{"compound": "CaO", "system": "ion: H, by: interstitial, directions: 3", "method": "a learned potential (on structures that it relaxed and DFT didn't)", "3D migration barrier of interstitial H (machine-learning potential) [eV]": 0.78}
{"compound": "K2DyReO6", "space_group": "Fm-3m", "system": "ion: H, by: interstitial, directions: 3", "method": "a learned potential (on structures that it relaxed and DFT didn't)", "3D migration barrier of interstitial H (machine-learning potential) [eV]": 0.73}
{"compound": "MoO(AsO4)", "space_group": "P4/n", "system": "ion: H, by: interstitial, directions: 3", "method": "a learned potential (on structures that it relaxed and DFT didn't)", "3D migration barrier of interstitial H (machine-learning potential) [eV]": 0.13}
{"compound": "Na2O2", "space_group": "Cmce", "system": "ion: H, by: interstitial, directions: 3", "method": "a learned potential (on structures that it relaxed and DFT didn't)", "3D migration barrier of interstitial H (machine-learning potential) [eV]": 0.63}